monoclinic In₂WO₆ (space group #13) / r²SCAN shifted to the HSE06 gap / onset of direct absorption at 1 per μm 4.22 eV / calculated onset above band gap 0.33 eV / onset of direct absorption at 10 per μm 4.72 eV / direct absorption at 589 nm 0.00 per μm / efficiency of an ideal solar cell 0.5 μm thick by direct absorption 0.0 %
monoclinic Ba₂P₇Cl (space group #11) / r²SCAN+rVV10 / elastic constant (C11) 53.7 GPa / elastic constant (C12) 22.0 GPa / elastic constant (C13) 26.3 GPa / elastic constant (C22) 54.3 GPa / elastic constant (C23) 19.4 GPa / elastic constant (C33) 62.7 GPa
monoclinic CaV₂(HPO₄)(PO₄)₂ (space group #14) / r²SCAN+U / field gradient Vzz (Ca) 2.54 ×10²¹ V/m² / field gradient's asymmetry (Ca) 0.25 / quadrupole coupling size (Ca) 2.50 MHz / highest NQR line (Ca) 0.533 MHz / field gradient Vzz (H) 2.57 ×10²¹ V/m² / field gradient's asymmetry (H) 0.19
La6IrPt2N (space group P21/c), 193Ir Mössbauer spectrum / r²SCAN / isomer shift against Ir metal (Ir) 3.96 mm/s
CrFeAs (space group P-62m) / r²SCAN / volume 14.5 Å³ per atom
monoclinic ammonium lanthanum sulfate (space group #11) / HSE / calculated band gap 7.50 eV
trigonal La₃Ag₂Al (space group #164) / r²SCAN / states at the Fermi level per eV per atom of its element (La 5d) 1.26 / states at the Fermi level per eV per atom of its element (La 4f) 0.10 / states at the Fermi level per eV per atom of its element (Ag 4d) 0.093 / states at the Fermi level per eV per atom of its element (Al 3p) 0.47
hexagonal Mn₃Ge / r²SCAN / nearest neighbours (Mn–Ge) 2.67 Å / nearest neighbours (Mn–Mn) 2.67 Å